Computed values

Within r2SCAN+SOC, hole transport in Rb3PdH5 (P4/mbm, No. 127) is found to have a highest power factor over relaxation time (300 K) of 4.0 ×10¹⁰ W/(m K² s), a highest power factor over relaxation time (600 K) of 10 ×10¹⁰ W/(m K² s) and a highest power factor over relaxation time (900 K) of 15 ×10¹⁰ W/(m K² s).

Hole transport in orthorhombic copper(II) sulphide (Cmcm, No. 63) was studied in r2SCAN+SOC (remark: The undoped crystal's own electrons and holes change the coefficient by 10 μV/K or more up to 10²¹ per cm³ at 300 K, up to 10²¹ at 600 K and up to 10²¹ at 900 K, and the second set's often at heavier doping and lower temperature too. Those values hang on the overlap, and on giving electrons and holes the same relaxation time. r2SCAN can close a real gap. HSE06 gives these bands no gap), where its highest power factor over relaxation time (300 K) equals 1.5 ×10¹⁰ W/(m K² s), its highest power factor over relaxation time (600 K) equals 6.0 ×10¹⁰ W/(m K² s) and its highest power factor over relaxation time (900 K) equals 13 ×10¹⁰ W/(m K² s).

Within HSE06+SOC, conduction electrons in Cu3NbO4 (I-42m, No. 121) is found to have a highest power factor over relaxation time (300 K) of 3.0 ×10¹⁰ W/(m K² s), a highest power factor over relaxation time (600 K) of 8.4 ×10¹⁰ W/(m K² s) and a highest power factor over relaxation time (900 K) of 15 ×10¹⁰ W/(m K² s).

Within r2SCAN+SOC, hole transport in KNdTe2 (R-3m, No. 166) is found to have a highest power factor over relaxation time (300 K) of 3.3 ×10¹⁰ W/(m K² s), a highest power factor over relaxation time (600 K) of 9.8 ×10¹⁰ W/(m K² s) and a highest power factor over relaxation time (900 K) of 18 ×10¹⁰ W/(m K² s).

Holes in ilmenite-type ZnGeO3 (R-3) was studied in HSE06+SOC, where its highest power factor over relaxation time (300 K) equals 36 ×10¹⁰ W/(m K² s), its highest power factor over relaxation time (600 K) equals 55 ×10¹⁰ W/(m K² s) and its highest power factor over relaxation time (900 K) equals 60 ×10¹⁰ W/(m K² s).

Within r2SCAN+SOC, electrons in Bi3TaO7 (P-1) is found to have a highest power factor over relaxation time (300 K) of 14 ×10¹⁰ W/(m K² s), a highest power factor over relaxation time (600 K) of 16 ×10¹⁰ W/(m K² s) and a highest power factor over relaxation time (900 K) of 14 ×10¹⁰ W/(m K² s).

Within HSE06+SOC, conduction electrons in Th3P4-type Th3Sb4 is found to have a highest power factor over relaxation time (300 K) of 3.9 ×10¹⁰ W/(m K² s), a highest power factor over relaxation time (600 K) of 14 ×10¹⁰ W/(m K² s) and a highest power factor over relaxation time (900 K) of 29 ×10¹⁰ W/(m K² s).

Conduction electrons in anti-Ruddlesden–Popper Ca4Bi2O was studied in HSE06+SOC, where its highest power factor over relaxation time (with a coefficient of at least 100 microvolt per K, 300 K) equals 2.6 ×10¹⁰ W/(m K² s), its highest power factor over relaxation time (with a coefficient of at least 100 microvolt per K, 600 K) equals 8.1 ×10¹⁰ W/(m K² s) and its highest power factor over relaxation time (with a coefficient of at least 100 microvolt per K, 900 K) equals 32 ×10¹⁰ W/(m K² s).

Electrons in AuTe2I (Pmma) was studied in HSE06+SOC, where its highest power factor over relaxation time (300 K) equals 4.6 ×10¹⁰ W/(m K² s), its highest power factor over relaxation time (600 K) equals 16 ×10¹⁰ W/(m K² s) and its highest power factor over relaxation time (900 K) equals 26 ×10¹⁰ W/(m K² s).

Within r2SCAN+SOC, electrons in CuMg14AlO16 (Pmmm) is found to have a highest power factor over relaxation time (300 K) of 2.6 ×10¹⁰ W/(m K² s), a highest power factor over relaxation time (600 K) of 7.0 ×10¹⁰ W/(m K² s) and a highest power factor over relaxation time (900 K) of 13 ×10¹⁰ W/(m K² s).

Within r2SCAN+SOC, conduction electrons in KGaH2 (Cmcm, No. 63) is found to have a highest power factor over relaxation time (300 K) of 5.3 ×10¹⁰ W/(m K² s), a highest power factor over relaxation time (600 K) of 17 ×10¹⁰ W/(m K² s) and a highest power factor over relaxation time (900 K) of 33 ×10¹⁰ W/(m K² s).

Holes in Sc2GeSe4 (Fd-3m) was studied in HSE06+SOC, where its highest power factor over relaxation time (300 K) equals 31 ×10¹⁰ W/(m K² s), its highest power factor over relaxation time (600 K) equals 67 ×10¹⁰ W/(m K² s) and its highest power factor over relaxation time (900 K) equals 92 ×10¹⁰ W/(m K² s).